Formula	Space group	Case	Functional	Remark	Result
alpha-quartz SiO2	P3221	phosphorus-hydrogen pair (P_Si–H_i), μ_tot(q = +1) = 1 μB, μ_tot(q = 0) = 0 μB, q = +1 in a metastable atomic configuration	HSE06 hybrid DFT	one charge is never the lowest (negative U); such values missed their lab check	relaxation energy (charge +1, from the geometry of charge 0) 2.62 eV; relaxation energy (charge 0, from the geometry of charge +1) 3.90 eV
reaction Rh(EtCp)(cod)* → Rh(cyclo[C(CHCH3)CHCHCHCH])(cod)* + H* on Rh(211) precovered with 7.9 O per nm²	-	1.78 nm² cell, cod: 1,5-cyclooctadiene	harmonic transition-state theory on rev-vdW-DF2	this method missed its lab check on clean surfaces' barriers; the barrier may be too high, as the path starts above the reactants' lowest state; the surface itself rearranges; the layer rearranges into a higher form than its reference, and a lower one may exist; any barrier to entering the layer is left out; may be too fast, as any rise to the separated fragments isn't counted	log10 of the reaction probability per collision from the gas (300 °C, if the layer doesn't block it) -4.1
gaseous NiPr2	-	name: diisopropylaminyl radical	binary-encounter-Bethe (BEB) theory on G0W0 levels//ωB97X-D3(BJ)	not checked against measurements	electron-impact ionization rate coefficient (Maxwellian electrons, kT = 2 eV) 3.6e-16 m³/s; electron-impact ionization rate coefficient (Maxwellian electrons, kT = 3 eV) 3.2e-15 m³/s; electron-impact ionization rate coefficient (Maxwellian electrons, kT = 5 eV) 2.3e-14 m³/s; electron-impact ionization rate coefficient (Maxwellian electrons, kT = 10 eV) 1.3e-13 m³/s
Ga1 N1	P63mc	Sc_Ga at an a-type edge threading dislocation, Burgers vector 1/3⟨11-20⟩, line along [0001], glide plane (1-100), core structure: 8 ring, one defect per 10.4 Å of line	dielectric-dependent r2SCAN hybrid on r2SCAN geometries	the same calculation in r2SCAN missed its lab check in Si; the clean core has a lower form, which was corrected for; the core shifts or is rebuilt, so it depends on the defects' spacing	binding energy to the dislocation (positive if they attract, charge 0) 1.65 eV